First-principles data

crystal  symmetry  system  observed  functional  remark  result
Fe11Si5  Pm-3m  Sb substituting for Si (site 2 of 3), 5% Sb  -  mTASK  -  mean density of states in a window of roughly ±0.4 eV centred on EF 0.624 states/eV per atom; spin polarization P close to the Fermi level -50.56 %; total magnetization of the cell 101.5 Bohr magnetons; largest on-site spin moment 2.775 Bohr magnetons
Nb2Pd9Bi  P4/mmm  Sc_{Nb}, sublattice concentration 1/4  -  hybrid DFT (HSE06)  -  mean density of states in a window of roughly ±0.4 eV centred on EF 0.380 states/eV per atom
Ti2CrIr  P4/mmm  Pt_{Ir}, sublattice concentration 1/8  -  vdW-DF2  doubtful: the result may owe much to the strain of another method's geometry  mean density of states in a window of roughly ±0.4 eV centred on EF 0.892 states/eV per atom; spin polarization P close to the Fermi level -9.88 %; total magnetization of the cell 1.638 Bohr magnetons; largest on-site spin moment 0.269 Bohr magnetons
LaNiIn  P-62m  (10-10) surface, 19.2 Å thick layer  -  PET-OMat-S (machine-learned potential)  -  surface energy σ 0.92 J/m²
Ni3Ge2  R-3m  (0001) surface, 6.1 Å film  -  r²SCAN+rVV10  -  surface energy σ 1.68 J/m²
Si2CSn  Fmm2  (100) surface, 9.2 Å film  -  HISS  -  E_vac − E_VBM 5.39 eV
Sr4Pd3Au5Sn2Ge6  Fmm2  -  -  PET-OMAD-S (machine-learned potential)  -  polycrystalline transverse sound velocity 1.605 km/s; Debye temperature derived from elastic moduli 194.6 K
Y3Pd3Ag2  P6_3/mcm  (10-11) surface, 6.6 Å thick layer  -  hybrid DFT (HSE06)  -  calculated VBM–CBM gap 0.00 eV
Co2Al5  P6_3/mmc  Pd_{Al} (next to 6 Al and 6 Co), sublattice concentration 1/20  -  MACE-MPA-0 (machine-learned potential)  -  energy of substitution 0.07 eV
Sc4BBi2  I4/mmm  (001) surface, 22.4 Å thick layer  -  hybrid DFT (HSE06)  -  mean density of states in a window of roughly ±0.2 eV centred on EF 0.642 states/eV per atom
CaNi4Al8  C2/m  neutral Ca-on-Ni antisite, 26-atom cell  -  DFT (r2SCAN)  -  mean density of states in a window of roughly ±0.4 eV centred on EF 0.316 states/eV per atom
MgSnC2O6  R-3  -  -  hybrid DFT (HSE06)  -  calculated largest gap near EF 4.900 eV; calculated E_gap (HOMO-LUMO) 4.900 eV
Nb5Te4  I4/m  Ir substituting for Nb (7-fold site), 1 in 15  -  DFT (PBEsol)  -  mean density of states in a window of roughly ±0.4 eV centred on EF 0.626 states/eV per atom
GaB3N2P2  Cm  neutral V_{P} (next to 2 B), 32-atom supercell  -  hybrid DFT (HSE06)  -  mean density of states in a window of roughly ±0.4 eV centred on EF 0.124 states/eV per atom
half-Heusler TiRhSb  -  -  -  r²SCAN+D3(BJ)-ATM  -  electron effective mass 0.64 m₀
Zr6C5  C2/m  N_{C} (site 1 of 3), sublattice concentration 1/15  -  DFT (LDA)  doubtful: it includes the strain energy of another functional's geometry  energy of substitution -2.92 eV
CmO2  Fm-3m  -  -  DFT (r2SCAN)  -  largest on-site spin moment 5.938 Bohr magnetons
Hf4FeCu3  Pmmm  Pd_{Cu} (next to 4 Cu, 2 Fe and 8 Hf), sublattice concentration 1/12  -  r²SCAN+SOC  doubtful: the cells may differ in a second way, such as a distortion that only some of them made, so their differences needn't come from the stated change  mean density of states in a window of roughly ±0.4 eV centred on EF 0.713 states/eV per atom
Ti2CO  I41/amd  (110) surface, 4.5 Å film  -  DFT (r2SCAN)  -  average nearest-neighbor distance ⟨dNN⟩ 2.054 Å; film thickness measured between the outermost atomic centers 3.086 Å; minimum interatomic distance 2.022 Å
CsMgI3  P63/mmc  (10-10) surface, 14.1 Å film  bulk CsMgI3 (CsNiCl3 type, P63/mmc): band gap = 4.8 eV (approximate value)  DFT (PBEsol)  -  calculated minimum direct energy gap 3.401 eV
LaPtBN  P4/nmm  -  -  PET-OMAD-S (machine-learned potential)  -  lowest ω_opt(Γ) (< 0 if imaginary) 62.63 cm-1
TiAu2Zn2  Cmcm  (001) surface, 8.6 Å thick layer  -  DFT (r2SCAN)  -  workfunction 4.49 eV
TaNb2Ir  P42/mmc  -  -  GAM  -  mean density of states in a window of roughly ±0.4 eV centred on EF 0.721 states/eV per atom
Sn4S3Se5  P3m1  As_{Se} (site 2 of 5), sublattice concentration 1/15  -  optB88-vdW  doubtful: it includes the strain energy of another functional's geometry  energy of substitution 1.54 eV